Simulation summary

Task: estimate the DFT-r2SCAN result for SrCuH₃ (#36) (under 10 GPa pressure).
Answer: static dielectric constant ε_0 10

Task: estimate the HSE12 result for Ag₃Sb (#59).
Answer: wavenumber of the lowest-lying optical phonon at the Brillouin zone centre (negative if imaginary) 49.91 cm^-1

Task: estimate the DFT-r2SCAN result for Sc₄Sb₃Se (#221).
Answer: E_form -1.3 eV/atom

Task: estimate the DD-RSH-CAM result for ordered KCuSe₀.₂₅S₀.₇₅ (#44) (+1.2% isotropic strain within the (010) plane).
Answer: calculated E_gap 2.1 eV